tetragonal strontium titanium trioxide [I4/mcm], titanium-site vanadium, charge -1, spin 1, about C1 symmetry, nucleus: Ti with 6 O at 1.84 to 2.04 Å, 3.85 Å from the atom with the most spin | DD-PBE0 on HSE06 geometries (remark: hardly checked against measurements for such a metal; some of the distortion may be the host's own) | A_iso(⁴⁷Ti): 1.41 MHz | dipolar hyperfine constant T for ⁴⁷Ti (A∥ = a_iso + 2T): -0.15 MHz
amorphous In-Ga mixed oxide with a molar In-to-Ga ratio of 3:1, O atom (bonded to 3 In and 1 Ga; 3.41 Å from the defect) at interstitial H (charge +1; as a hydroxyl; nearest metals Ga at 2.5 Å, In at 2.5 Å, In at 2.6 Å, In at 2.6 Å and In at 3.1 Å) | r2SCAN meta-GGA (remark: not checked against measurements; a learned potential made the glass; without the cell's charged background, about 0.2 eV higher per unit of positive charge; with the core hole its sign may differ) | initial-state O 1s binding energy relative to the average for oxygen in the defect-free film: 0.22 eV | change in the atom's initial-state O 1s binding energy on introducing the defect: 0.11 eV
wurtzite aluminium nitride, V_N-Hf_Al associate, spin magnetic moments of 0 and 1 μB in charge states +2 and +1, respectively | r2SCAN meta-GGA (remark: the pair isn't bound at some charges; such values missed their lab check) | energy released on relaxing charge state +2 from the equilibrium geometry of charge state +1 to its own: 0.70 eV | Huang–Rhys factor for lattice relaxation after the charge-state change +1 → +2, evaluated in charge state +2: 14 | effective phonon frequency ħΩ for charge state +2 in the +2/+1 configuration coordinate diagram: 42 meV | energy released on relaxing charge state +1 from the equilibrium geometry of charge state +2 to its own: 0.72 eV | Huang–Rhys factor for lattice relaxation after the charge-state change +2 → +1, evaluated in charge state +1: 13 | effective phonon frequency ħΩ for charge state +1 in the +2/+1 configuration coordinate diagram: 44 meV
amorphous mixed oxide of indium, gallium and zinc in the atomic proportions 2:3:1, O atom (bonded to 1 In and 2 Ga; 2.94 Å from the defect) at an O vacancy holding one H (charge +1; as H on metal; the missing O was bonded to 2 In and 2 Ga; nearest metals Ga at 1.9 Å, In at 2.3 Å, Ga at 2.5 Å, In at 2.8 Å and Ga at 3.6 Å) | r2SCAN meta-GGA (remark: not checked against measurements; a learned potential made the glass; without the cell's charged background, about 0.2 eV higher per unit of positive charge; with the core hole its sign may differ) | initial-state O 1s binding energy relative to the average for oxygen in the defect-free film: 0.05 eV | change in the atom's initial-state O 1s binding energy on introducing the defect: -0.04 eV
S/m-HfO2(-111) (bare surface), adsorbate loading of 0.76 per nm² | rev-vdW-DF2//r2SCAN+rVV10 (remark: not checked against measurements) | energy of adsorption, negative when adsorption is favorable: -2.64 eV
neutral hydrolysis of the Zr–N bond of ZrF3-NH2 (a model cluster for the oxidized zirconium nitride surface) in water, hydrolytic cleavage in neat water with 3 additional explicit waters | PBE0-D3(BJ)/SMD//B3LYP-D4 (remark: this method missed its lab check; the metal has fewer neighbors than in many solids, so may react far more easily than its film; the metal may hold too few waters; ωB97M-V's barriers on metals are below measured ones) | activation free energy at 25 °C (largest rise from the reactants or any earlier minimum): 53.2 kJ/mol | log10 of the per-bond transition state theory rate in s⁻¹ at 25 °C in pure H2O: 3.5
reaction [CH3][N]1[SiH]2[N]([CH3])[C]12[CH3]* → cyclo[C(CH3)(NCH3)N(CH3)SiH]* on Ni(111) | rev-vdW-DF2 (remark: this method missed its lab check; it probably has a faster way to split; only an estimate, as no saddle converged; the top lies below the separated reactants or products) | activation energy from the adsorbed reactant: 0.77 eV | apparent activation barrier, referenced to the gas-phase reactant: -2.84 eV
otherwise clean Si(001)-(2×1) surface, band of the symmetric Ge-Si stretch of SiH2 bonded to two Ge (one mode per cell) at the reacting site before the step SiH2* → SiH* + H* (bridging neighbouring atoms of two dimers in one row (Ge and Ge)), supercell cross-section 2.4 nm² | r2SCAN+rVV10 (remark: less sure, as it couples to atoms that were held) | harmonic wavenumber: 316 1/cm | ν̃_harm with H replaced by ²H: 306 1/cm